Calculated properties

* CuScAs₂ (I4/mmm, tetragonal): r2SCAN field gradient Vzz (Sc) 1.28 ×10²¹ V/m², field gradient's asymmetry (Sc) 0.00, quadrupole coupling size (Sc) 6.80 MHz, highest NQR line (Sc) 1.46 MHz, field gradient Vzz (Cu) 0.94 ×10²¹ V/m², field gradient's asymmetry (Cu) 0.00
* Sn₂PaK₃S₆ (C2/m, monoclinic): r2SCAN+rVV10 shifted to the HSE06 gap calculated onset above band gap 0.53 eV, onset of direct absorption at 10 per μm 3.02 eV, direct absorption at 589 nm 0.00 per μm, efficiency of an ideal solar cell 0.5 μm thick by direct absorption 9.3 %
* In₂Hf₄CP (P3̄m1, trigonal): r2SCAN mean Bader basin volume (Hf) 15.1 Å³, mean Bader basin volume (In) 28.3 Å³, mean Bader basin volume (C) 15.1 Å³, mean Bader basin volume (P) 20.2 Å³
* Co₃TaTi₂ (P4/mmm, tetragonal): r2SCAN volume 13.7 Å³ per atom
* TlAlMo2O8 (P-3m1): r2SCAN hydrostatic bulk modulus 34.8 GPa
* SrPtSb (I41md): r2SCAN+rVV10 states at Fermi level with spin-orbit coupling 0.36 per eV per atom
* Bi₂GeO₅ (Cmc2₁, orthorhombic): r2SCAN mean electron effective mass 0.56 electron masses
* AuPd₂Mg₃ (P4/mmm, tetragonal): r2SCAN field gradient Vzz (Pd) 1.55 ×10²¹ V/m², field gradient's asymmetry (Pd) 0.00, quadrupole coupling size (Pd) 24.8 MHz, highest NQR line (Pd) 7.43 MHz